{"compound": "Cu4Ca3Si2(010) surface", "space_group": "C2/m", "system": "d_slab = 8.0 Å", "method": "PET-OMat-S (machine-learned potential)", "E_surf [J m-2]": 0.96}